First-principles data

At the a mean-field microkinetic model on r²SCAN+rVV10//rev-vdW-DF2 (worse than guessing on published processes) level, thermal Ru ALD (precursor: Ru(DMPD)2, reactant gas: N<sub>2</sub>O, substrate: Ru(0001)) (doses: 10 Pa for 2 s then 100 Pa for 10 s, with 5 s purges, dmpd: 2,4-dimethylpentadienyl) (remark: this model missed its lab check; the model has no sink for the precursor's carbon, so any that stays limits growth; self-limited growth) shows a net Ru loading per cycle at T = 400 °C of 1.4 atoms/nm².
At the a mean-field microkinetic model on optB88-vdW//rev-vdW-DF2 (worse than guessing on published processes) level, thermal ALD of RuSi on Ru/Si-terminated CsCl-type RuSi(110) from RuCp2, then SiHCl3, then H2 (doses: 10 Pa for 2 s then 100 Pa for 10 s then 100 Pa for 10 s, with 5 s purges) (remark: this model missed its lab check; growth from the precursor alone may be false; the model has no sink for the precursor's carbon, so any that stays limits growth; some by-products' volatility is assumed; self-limited growth, off the film's composition) shows a net Ru loading per cycle at T = 400 °C of 1.3 atoms/nm² and a net Si loading per cycle at T = 400 °C of 0.47 atoms/nm².